Relaxed structures from a DFT study of B on Ga's site at the Ga core of the 30° Shockley partial in GaAs (F-43m)

They can include metastable forms and reference structures, such as a clean host or a free molecule. Learned potentials proposed many of the starting structures, and made any amorphous part.

The defect in the dipole's cell (As288BGa287, charge +2), relaxed in r2SCAN:
576
Lattice="21.4436 -19.6645 0.9696 20.3312 19.6645 -0.8532 0 0 16.0337" pbc="T T T"
As 12.493 9.403 -0.363
Ga 28.728 10.211 -0.283
As 17.194 6.134 -0.185
Ga 19.513 6.944 -0.152
Ga 26.451 6.946 -0.203
As 19.486 9.397 -0.168
As 26.426 9.392 -0.209
Ga 14.825 10.215 -0.238
Ga 21.801 10.21 -0.16
As 14.849 12.682 -0.216
Ga 24.112 13.477 -0.154
As 21.916 2.852 -0.066
Ga 17.261 3.683 -0.117
Ga 24.214 3.676 -0.093
As 24.151 6.125 -0.148
As 21.802 12.663 -0.129
Ga 17.182 13.49 -0.14
As 17.238 15.95 -0.056
As 24.134 15.931 -0.082
Ga 19.574 16.778 -0.028
As 12.972 -0.46 0.142
As 19.743 -0.414 0.073
Ga 15.217 0.411 0.055
Ga 22.047 0.402 0.06
Ga 12.991 -2.921 0.286
Ga 26.891 -2.854 0.252
As 31.617 -3.612 0.375
Ga 10.732 -6.308 0.467
Ga 31.616 -6.101 0.492
As 10.759 -3.9 0.473
As 8.397 -7.019 0.595
Ga 6.099 -2.906 0.715
Ga 33.923 -2.799 0.822
As 6.133 -0.432 0.854
Ga 3.894 0.44 0.96
As 41.187 -0.421 1.098
As 33.963 -0.279 1.198
Ga 38.898 0.423 1.157
As 4.218 2.881 1.198
Ga 6.582 3.681 1.263
As 6.637 6.139 1.367
Ga 34.5 3.719 1.453
As 34.512 6.161 1.516
B 32.217 0.7 1.613
Ga 8.983 6.921 1.556
Ga 11.328 10.242 1.616
As 32.237 2.738 1.656
As 11.428 2.804 1.681
As 13.689 6.128 1.72
Ga 29.92 6.973 1.68
As 29.902 9.413 1.698
As 9.579 -0.625 1.76
Ga 13.744 3.671 1.797
Ga 27.656 3.703 1.838
As 27.622 6.147 1.795
Ga 16.015 6.946 1.804
As 15.997 9.405 1.779
As 22.959 9.392 1.84
Ga 18.323 10.215 1.833
Ga 25.267 10.204 1.803
As 25.262 12.653 1.831
As 18.435 2.857 1.912
As 25.381 2.855 1.916
Ga 20.744 3.674 1.923
As 20.678 6.126 1.862
Ga 22.986 6.941 1.853
As 18.335 12.672 1.865
Ga 20.657 13.487 1.886
As 30.445 -0.261 2.01
Ga 25.56 0.406 2.031
As 20.704 15.943 1.966
Ga 23.022 16.773 1.95
As 16.286 -0.417 2.114
As 23.255 -0.418 2.063
Ga 11.765 0.391 2.074
Ga 18.584 0.409 2.072
As 18.732 -16.781 2.197
Ga 21.051 -15.949 2.168
As 21.113 -13.494 2.245
As 21.057 -3.683 2.193
Ga 16.415 -2.869 2.216
Ga 23.371 -2.869 2.198
Ga 16.497 -12.683 2.298
Ga 23.437 -12.675 2.257
As 16.5 -10.232 2.327
As 23.464 -10.215 2.287
Ga 18.813 -9.408 2.286
Ga 25.792 -9.398 2.333
As 18.795 -6.955 2.271
As 25.8 -6.93 2.309
Ga 14.161 -6.159 2.348
Ga 21.109 -6.137 2.257
As 14.122 -3.707 2.305
As 28.128 -3.617 2.293
Ga 30.476 -2.773 2.337
Ga 28.132 -6.102 2.379
Ga 9.556 -3.013 2.404
As 30.449 -10.264 2.483
Ga 11.88 -9.442 2.461
As 11.866 -7.002 2.491
As 32.788 -6.941 2.533
Ga 7.235 -6.207 2.611
Ga 35.12 -6.135 2.733
As 7.251 -3.762 2.665
Ga 7.488 0.409 2.741
As 35.156 -3.654 2.804
Ga 37.516 -2.878 2.913
As 2.817 -0.426 2.968
Ga 0.534 0.423 3.024
As 37.649 -0.409 3.109
Ga 35.375 0.499 3.189
As 7.795 2.822 3.256
As 35.611 2.925 3.453
Ga 33.389 6.977 3.545
Ga 10.171 3.58 3.607
Ga 31.059 3.717 3.648
As 10.164 6.066 3.593
As 12.493 9.402 3.648
As 31.089 6.157 3.654
Ga 12.493 6.924 3.698
Ga 28.739 10.217 3.714
As 14.929 2.851 3.845
As 17.188 6.127 3.824
Ga 26.455 6.955 3.803
As 19.486 9.397 3.84
As 26.432 9.401 3.797
Ga 14.82 10.228 3.765
Ga 21.803 10.212 3.848
As 14.835 12.7 3.784
As 21.919 2.854 3.936
As 28.8 2.898 3.858
Ga 17.253 3.672 3.895
Ga 24.214 3.679 3.911
As 24.155 6.129 3.856
Ga 19.509 6.941 3.858
As 21.813 12.668 3.878
Ga 17.171 13.495 3.865
Ga 24.128 13.487 3.852
As 24.177 15.945 3.923
As 17.217 15.957 3.946
As 26.75 -0.416 4.048
Ga 22.074 0.404 4.047
Ga 29.034 0.475 3.973
Ga 19.551 16.779 3.977
As 19.779 -0.417 4.066
Ga 15.062 0.407 4.087
As 22.183 -16.782 4.164
Ga 24.516 -15.953 4.178
Ga 17.605 -15.939 4.217
As 17.585 -3.692 4.216
As 24.56 -3.68 4.223
Ga 19.887 -2.869 4.186
As 12.736 -0.439 4.196
As 17.642 -13.49 4.291
As 24.585 -13.498 4.264
Ga 19.96 -12.672 4.256
Ga 26.918 -12.69 4.329
As 19.973 -10.218 4.287
Ga 15.352 -9.417 4.343
Ga 22.293 -9.403 4.286
As 15.332 -6.97 4.335
As 22.281 -6.948 4.269
Ga 17.636 -6.143 4.276
Ga 24.603 -6.138 4.295
Ga 12.944 -2.887 4.297
Ga 26.883 -2.868 4.257
As 13.051 -10.254 4.428
As 26.952 -10.226 4.351
As 29.297 -6.94 4.414
As 31.655 -3.608 4.423
Ga 29.285 -9.419 4.46
Ga 10.673 -6.144 4.482
Ga 31.626 -6.103 4.508
As 10.639 -3.666 4.496
As 8.388 -7.001 4.599
Ga 6.168 -2.907 4.717
Ga 34.009 -2.884 4.84
As 6.406 -0.443 4.812
Ga 4.08 0.414 4.931
As 41.102 -0.418 5.099
As 34.276 -0.422 5.197
Ga 38.808 0.429 5.16
As 4.247 2.87 5.196
Ga 6.597 3.671 5.257
As 6.646 6.133 5.363
Ga 34.534 3.79 5.499
As 34.535 6.216 5.545
Ga 8.987 6.921 5.557
Ga 11.327 10.241 5.626
Ga 32.209 0.66 5.667
As 11.387 2.781 5.713
As 32.219 3.041 5.688
As 13.677 6.111 5.733
Ga 29.916 6.964 5.683
As 29.902 9.408 5.693
Ga 13.725 3.646 5.815
As 27.616 6.149 5.802
Ga 16.007 6.939 5.81
As 15.992 9.402 5.781
As 22.958 9.389 5.848
Ga 18.32 10.212 5.838
Ga 25.265 10.2 5.812
As 25.256 12.647 5.845
As 18.441 2.857 5.917
As 25.368 2.855 5.924
Ga 20.748 3.674 5.929
Ga 27.641 3.708 5.872
As 20.68 6.125 5.868
Ga 22.989 6.939 5.861
As 18.334 12.672 5.864
Ga 20.657 13.489 5.887
Ga 23.025 16.78 5.941
Ga 18.601 0.408 6.042
Ga 25.528 0.407 6.033
As 20.706 15.946 5.959
As 16.31 -0.423 6.06
As 23.232 -0.421 6.065
As 30.124 -0.417 6.063
As 18.709 -16.782 6.209
Ga 21.035 -15.952 6.176
As 21.053 -3.683 6.204
Ga 16.416 -2.874 6.208
Ga 23.365 -2.871 6.205
As 21.1 -13.498 6.253
Ga 16.515 -12.654 6.316
Ga 23.424 -12.678 6.266
As 16.509 -10.21 6.343
As 23.451 -10.223 6.295
Ga 18.82 -9.399 6.298
Ga 25.778 -9.415 6.344
As 25.775 -6.955 6.318
As 18.796 -6.948 6.284
Ga 14.165 -6.164 6.34
Ga 21.109 -6.136 6.267
As 14.124 -3.713 6.281
As 28.069 -3.678 6.307
Ga 11.629 0.38 6.271
Ga 11.88 -9.449 6.432
As 11.868 -7.009 6.429
Ga 28.102 -6.144 6.394
Ga 30.404 -2.874 6.371
As 30.45 -10.266 6.49
As 32.79 -6.944 6.552
Ga 7.229 -6.219 6.628
Ga 9.524 -3.012 6.621
As 7.226 -3.78 6.71
Ga 35.125 -6.151 6.764
As 35.168 -3.683 6.862
Ga 37.521 -2.883 6.938
As 2.844 -0.416 6.9
Ga 7.346 0.428 6.942
Ga 0.55 0.423 6.969
As 37.671 -0.418 7.167
As 9.515 -0.619 7.251
Ga 35.393 0.462 7.301
As 7.757 2.847 7.284
As 35.603 2.911 7.479
Ga 10.149 3.597 7.629
As 10.154 6.077 7.604
Ga 33.375 7.015 7.573
Ga 31.041 3.784 7.739
As 31.066 6.213 7.689
Ga 12.488 6.926 7.708
As 12.493 9.401 7.657
Ga 28.73 10.206 7.716
As 17.194 6.136 7.831
Ga 26.452 6.946 7.82
As 19.485 9.399 7.848
As 26.427 9.391 7.805
Ga 14.826 10.214 7.776
As 14.851 12.679 7.799
As 14.952 2.85 7.852
As 21.913 2.851 7.948
As 28.795 2.89 7.867
Ga 17.263 3.684 7.899
Ga 24.211 3.673 7.93
As 24.152 6.123 7.866
Ga 19.514 6.945 7.865
Ga 21.801 10.21 7.856
As 21.8 12.665 7.887
Ga 17.183 13.488 7.873
Ga 24.111 13.478 7.861
As 24.13 15.931 7.933
Ga 28.912 0.451 8.024
As 17.243 15.946 7.954
Ga 19.575 16.778 7.984
As 19.744 -0.414 8.079
As 26.654 -0.425 8.065
Ga 15.221 0.411 8.071
Ga 22.048 0.401 8.058
As 22.186 -16.784 8.161
Ga 24.521 -15.959 8.174
Ga 17.588 -15.944 8.236
As 17.57 -3.683 8.226
As 24.538 -3.692 8.232
Ga 19.875 -2.865 8.194
As 12.974 -0.46 8.159
As 17.642 -13.493 8.305
As 24.586 -13.504 8.263
Ga 19.957 -12.676 8.269
Ga 26.922 -12.704 8.331
As 19.972 -10.223 8.297
Ga 22.289 -9.41 8.298
As 15.319 -6.954 8.348
As 22.273 -6.956 8.279
Ga 17.627 -6.135 8.287
Ga 24.592 -6.148 8.306
Ga 12.992 -2.921 8.301
Ga 26.853 -2.875 8.273
As 13.032 -10.208 8.443
As 26.95 -10.239 8.358
Ga 15.344 -9.402 8.356
As 29.292 -6.951 8.425
As 31.646 -3.611 8.443
Ga 29.282 -9.427 8.47
Ga 10.733 -6.309 8.48
Ga 31.62 -6.099 8.522
As 10.761 -3.9 8.488
As 8.398 -7.023 8.601
Ga 6.097 -2.908 8.731
Ga 34.001 -2.813 8.866
As 6.128 -0.433 8.868
Ga 3.887 0.438 8.972
As 41.197 -0.421 9.096
Ga 38.91 0.421 9.155
As 4.216 2.879 9.213
As 34.144 -0.363 9.26
Ga 6.58 3.68 9.28
As 6.635 6.137 9.384
Ga 34.487 3.768 9.518
As 34.532 6.202 9.549
Ga 8.981 6.919 9.573
Ga 11.327 10.239 9.636
As 11.428 2.804 9.698
As 32.191 3.003 9.703
As 13.689 6.126 9.737
Ga 29.897 7.015 9.705
As 29.894 9.445 9.713
As 9.578 -0.626 9.777
Ga 13.745 3.669 9.814
As 27.617 6.144 9.816
Ga 16.015 6.947 9.821
As 15.997 9.406 9.797
Ga 18.322 10.215 9.85
Ga 25.27 10.205 9.821
As 25.262 12.653 9.847
As 18.438 2.858 9.929
As 25.375 2.856 9.94
Ga 20.748 3.672 9.943
Ga 27.66 3.694 9.893
As 20.681 6.125 9.879
Ga 22.991 6.938 9.872
As 22.961 9.39 9.856
As 18.334 12.673 9.882
Ga 20.655 13.489 9.902
As 30.037 -0.415 10.013
As 20.701 15.945 9.983
Ga 23.02 16.773 9.967
As 16.294 -0.415 10.131
As 23.21 -0.424 10.08
Ga 11.765 0.39 10.091
Ga 18.596 0.41 10.089
Ga 25.495 0.406 10.059
As 18.727 -16.784 10.212
Ga 21.044 -15.955 10.182
As 21.046 -3.687 10.21
Ga 16.419 -2.867 10.233
Ga 23.355 -2.875 10.216
As 21.108 -13.501 10.261
Ga 16.506 -12.657 10.323
Ga 23.43 -12.686 10.274
As 16.507 -10.212 10.347
As 23.45 -10.23 10.304
Ga 18.818 -9.401 10.304
Ga 25.775 -9.422 10.35
As 18.793 -6.951 10.289
As 25.766 -6.964 10.326
Ga 21.105 -6.139 10.275
As 14.124 -3.702 10.321
As 28.047 -3.691 10.314
Ga 14.163 -6.154 10.365
Ga 28.089 -6.15 10.4
Ga 9.556 -3.015 10.419
Ga 30.36 -2.838 10.355
Ga 32.163 0.66 10.384
As 30.448 -10.268 10.502
Ga 11.88 -9.431 10.482
As 11.867 -6.993 10.508
As 32.793 -6.947 10.557
Ga 7.238 -6.214 10.625
As 7.251 -3.767 10.679
Ga 35.131 -6.157 10.763
As 35.188 -3.695 10.845
Ga 7.483 0.408 10.758
Ga 37.543 -2.891 10.939
As 2.814 -0.426 10.983
Ga 0.529 0.421 11.039
As 37.776 -0.435 11.143
Ga 35.504 0.382 11.224
As 7.793 2.821 11.273
As 35.621 2.864 11.459
Ga 10.17 3.579 11.624
As 10.163 6.065 11.61
Ga 33.382 7.004 11.571
Ga 31.076 3.858 11.714
As 31.056 6.266 11.699
Ga 12.492 6.922 11.716
As 12.494 9.399 11.666
Ga 28.739 10.22 11.743
As 17.19 6.127 11.841
Ga 26.459 6.957 11.825
As 26.432 9.404 11.817
Ga 14.823 10.221 11.79
As 14.84 12.69 11.817
As 14.93 2.851 11.862
As 28.842 2.865 11.87
Ga 17.255 3.672 11.912
Ga 24.219 3.676 11.939
As 24.16 6.127 11.878
Ga 19.511 6.941 11.875
As 19.487 9.397 11.857
Ga 21.805 10.212 11.864
As 21.813 12.669 11.895
Ga 17.174 13.488 11.89
Ga 24.128 13.487 11.869
As 24.175 15.945 11.94
Ga 28.906 0.389 12.03
As 21.922 2.854 11.961
As 17.225 15.946 11.979
Ga 19.556 16.775 12.002
As 19.782 -0.415 12.094
As 26.632 -0.426 12.092
Ga 15.066 0.408 12.104
Ga 22.077 0.405 12.085
As 22.181 -16.784 12.179
Ga 17.584 -15.952 12.234
Ga 24.513 -15.956 12.194
As 17.587 -3.687 12.236
As 24.53 -3.696 12.242
Ga 19.889 -2.867 12.208
As 12.739 -0.438 12.213
As 17.645 -13.498 12.306
As 24.584 -13.501 12.281
Ga 19.958 -12.678 12.274
Ga 26.917 -12.692 12.347
As 19.97 -10.223 12.305
Ga 22.287 -9.411 12.305
As 22.269 -6.957 12.288
Ga 24.587 -6.15 12.314
Ga 17.639 -6.138 12.296
Ga 12.945 -2.886 12.314
Ga 26.841 -2.873 12.278
As 26.95 -10.23 12.368
Ga 15.357 -9.404 12.363
As 15.335 -6.959 12.354
As 29.296 -6.944 12.427
As 31.655 -3.593 12.418
As 13.055 -10.231 12.45
Ga 29.284 -9.42 12.478
Ga 10.674 -6.141 12.501
Ga 31.623 -6.082 12.518
As 10.639 -3.663 12.513
As 8.388 -6.998 12.621
Ga 6.167 -2.911 12.733
As 6.402 -0.445 12.829
Ga 34.033 -2.857 12.85
Ga 4.074 0.413 12.949
Ga 32.251 0.646 12.878
As 41.132 -0.424 13.137
As 34.369 -0.435 13.248
Ga 38.848 0.421 13.204
As 4.245 2.869 13.213
Ga 6.596 3.671 13.274
As 6.646 6.133 13.381
Ga 34.518 3.772 13.474
As 34.543 6.205 13.548
As 32.245 2.967 13.645
Ga 8.987 6.922 13.574
Ga 11.327 10.245 13.64
As 11.386 2.781 13.729
Ga 29.911 6.988 13.737
As 29.899 9.426 13.738
Ga 13.725 3.645 13.832
Ga 27.67 3.698 13.846
As 13.678 6.109 13.75
As 27.62 6.145 13.824
Ga 16.007 6.936 13.829
As 15.995 9.398 13.803
Ga 25.266 10.201 13.831
As 18.441 2.858 13.936
Ga 20.748 3.674 13.949
As 20.68 6.125 13.887
Ga 22.989 6.939 13.878
As 22.958 9.39 13.866
Ga 18.321 10.21 13.858
As 25.256 12.648 13.863
As 18.337 12.668 13.888
Ga 20.659 13.487 13.907
As 30.259 -0.353 13.983
As 25.388 2.856 13.952
As 20.709 15.944 13.983
Ga 23.027 16.78 13.962
As 16.311 -0.422 14.081
As 23.237 -0.417 14.119
Ga 18.602 0.409 14.067
Ga 25.536 0.409 14.101
As 18.719 -16.784 14.221
Ga 21.039 -15.952 14.193
As 21.055 -3.681 14.228
Ga 16.417 -2.873 14.228
Ga 23.367 -2.869 14.233
As 21.104 -13.498 14.271
Ga 16.515 -12.655 14.324
Ga 23.426 -12.677 14.284
As 23.453 -10.221 14.313
Ga 18.822 -9.397 14.315
As 25.777 -6.951 14.333
As 18.797 -6.947 14.304
Ga 21.11 -6.134 14.288
As 14.124 -3.71 14.3
As 28.072 -3.667 14.308
Ga 30.385 -2.794 14.325
Ga 11.629 0.38 14.287
As 16.512 -10.21 14.359
Ga 25.779 -9.411 14.359
Ga 14.166 -6.161 14.36
Ga 28.103 -6.132 14.399
As 30.45 -10.264 14.507
Ga 11.88 -9.441 14.454
As 11.868 -7.003 14.45
As 32.789 -6.939 14.559
Ga 9.524 -3.012 14.639
Ga 7.229 -6.219 14.651
As 7.226 -3.779 14.728
Ga 35.122 -6.142 14.788
As 35.161 -3.669 14.887
As 2.85 -0.417 14.928
Ga 37.519 -2.88 14.962
Ga 0.558 0.422 15.005
Ga 7.346 0.428 14.958
As 37.681 -0.418 15.213
As 9.515 -0.619 15.268
Ga 35.402 0.472 15.283
As 7.757 2.847 15.301
As 35.622 2.911 15.459
Ga 10.148 3.597 15.646
As 10.155 6.077 15.621
Ga 33.382 7.005 15.569
Ga 31.099 3.704 15.674
As 31.096 6.153 15.712
Ga 12.488 6.927 15.724
As 14.95 2.85 15.869
As 28.828 2.899 15.872
Ga 29.095 0.477 15.975
As 26.793 -0.402 16.102
As 22.189 -16.783 16.181
Ga 24.522 -15.957 16.194
Ga 17.605 -15.943 16.245
As 17.571 -3.684 16.246
Ga 19.876 -2.865 16.216
As 17.647 -13.493 16.314
As 24.588 -13.501 16.281
Ga 19.962 -12.672 16.285
Ga 26.923 -12.7 16.349
As 19.977 -10.219 16.314
Ga 22.296 -9.401 16.315
As 22.286 -6.946 16.298
Ga 17.627 -6.137 16.305
Ga 24.608 -6.132 16.324
As 24.568 -3.674 16.253
As 26.952 -10.233 16.374
Ga 15.345 -9.408 16.371
As 15.319 -6.958 16.366
As 29.292 -6.944 16.433
As 13.034 -10.217 16.458
Ga 29.283 -9.422 16.485
